HfTiSe2Te2 (No. 156), under an applied pressure of 1.5 GPa
functional: rev-vdW-DF2
volume per atom: 24.8 Å³ per atom